We ran r²SCAN on O on N's site next to a vacancy of N in wurtzite GaN (P63mc) (net spin 0 μB at charge +2 and 1 μB at charge +1, in a metastable form at charge +2) (remark: the pair isn't bound at some charges; this method missed its lab check) and found that its E(+2/+1) - E_VBM is 1.80 eV and its E_CBM - E(+2/+1) is 0.56 eV.
When O-site C in alpha-alumina (R3̄c) is calculated with HSE (remark: an unsure finite-size correction; the carriers may be the host's own; a charge may not be stable; the host's gap may be too narrow), the E(+6/+5) - E_VBM is 0.30 eV and the E_CBM - E(+6/+5) is 7.82 eV.
When a W interstitial in cubic ordered ZnSe₀.₂₅S₀.₇₅ (P4̄3m) (ordered phase of the alloy) is calculated with r²SCAN with HSE06 band edges (remark: a lower state may be missing; spin-orbit coupling matters here, and is left out; less sure for a partly filled d or f shell; an unsure finite-size correction; the host's gap may be too narrow), the E(+3/+2) - E_VBM is 0.96 eV and the E_CBM - E(+3/+2) is 2.07 eV.
When a Ti monovacancy in antiferrodistortive strontium titanate (μ_tot(q = -1) = 1 μB, μ_tot(q = -2) = 0 μB, q = -2 in a metastable atomic configuration) is calculated with DD-r²SCAN (remark: one charge is never the lowest (negative U); depends on the cell's size; may include a distortion of the host itself), the E(−1/−2) - E_VBM is 1.98 eV and the E_CBM - E(−1/−2) is 1.77 eV.
When an extra Mo atom in amorphous ZrO2 (mean over cells' lowest sites) is calculated with DD-PBE0 on r²SCAN geometries (remark: not checked against measurements; a learned potential made the glass), the E(+6/+5) - E_VBM is 1.94 eV, the E(+5/+4) - E_VBM is 2.66 eV and the E(+4/+3) - E_VBM is 3.08 eV.
We ran DD-RSH-CAM on As-site F in tetragonal ordered AlSb₀.₅As₀.₅ (P4̄m2) (ordered phase of the alloy) (remark: spin-orbit coupling matters here, and is left out) and found that its E(+2/0) - E_VBM is 0.41 eV and its E_CBM - E(+2/0) is 1.01 eV.
We ran r²SCAN+rVV10 with HSE06 band edges on an As interstitial in antimonselite (antimony selenide) (remark: a lower state may be missing; a charge may not be stable) and found that its E(−1/−3) - E_VBM is 1.27 eV and its E_CBM - E(−1/−3) is 0.15 eV.
We ran DD-RSH-CAM on interstitial Si in BN (F-43m) (remark: a lower state may be missing; the guest may have taken a host atom's site; not converged with the cell's size; this method missed its lab check) and found that its acceptor ionization energy (0/−1) is 5.81 eV and its E_CBM - E(0/−1) is 0.73 eV.
When a substitutional C impurity neighboring a F interstitial in diamond cubic silicon (μ_tot(q = 0) = 1 μB, μ_tot(q = -1) = 0 μB, q = -1 in a metastable atomic configuration) is calculated with HSE (remark: one charge is never the lowest (negative U); one charge would lose its carrier to a band), the acceptor ionization energy (0/−1) is 1.23 eV and the E_CBM - E(0/−1) is -0.09 eV.
We ran r²SCAN+rVV10 with HSE06 band edges on a Fe interstitial in tetragonal ordered Ga₀.₅Al₀.₅Sb (P4̄m2) (ordered phase of the alloy) (remark: a lower state may be missing; spin-orbit coupling matters here, and is left out; less sure for a partly filled d or f shell) and found that its E(+1/0) - E_VBM is 0.81 eV and its donor ionization energy (+1/0) is 0.28 eV.
When Ga-site B neighboring an As monovacancy in ZB gallium arsenide (μ_tot(q = 0) = 1 μB, μ_tot(q = -1) = 0 μB, q = 0 in a metastable atomic configuration) is calculated with HISS (remark: the same atoms are lower as another defect; the pair isn't bound at some charges; this method missed its lab check), the acceptor ionization energy (0/−1) is 1.16 eV and the E_CBM - E(0/−1) is 0.55 eV.
We ran r²SCAN on C-site B neighboring C-site Cl in 4H-silicon carbide (ground-state configuration in each charge state) (remark: its two charges lie on unlike sites or axes; not checked against measurements) and found that its E(+1/0) - E_VBM is 1.95 eV, its pressure coefficient of the energy separation from the VBM up to the (+1/0) level is 4 meV/GPa and its shift per unit pressure of the (+1/0) trap depth measured from the conduction band edge, EC − ET is -1 meV/GPa.